Calculations on tetragonal (P42/nmc) HfO2 with Y on 12.5% of the cation sites and Ta on 12.5% of the cation sites (stress-free, one quasi-random Hf24Y4Ta4O64 cell) with r2SCAN+rVV10 (remark: not checked against measurements; the tetragonal cell is distorted, and is tetragonal only on average) yield a mean optical dielectric constant of 4.76.